DFT results

crystal; case; functional; remark; quadrupole coupling C_Q of ¹⁷O [MHz]
amorphous In-Ga oxide (In:Ga = 1:2); O atom (bonded to 3 Ga at 1.87 to 1.98 Å), defect-free, quenched sample 6; HSE06 on r2SCAN geometries; "such values missed their lab check; a learned potential made the glass"; 5.23